Calculated properties

When Pd1 Ru1 (P4/mmm, no. 123) is calculated with SevenNet-l3i5 (machine-learned potential), the lowest zone-centre optic mode frequency (negative when imaginary) is 121.4 cm⁻¹.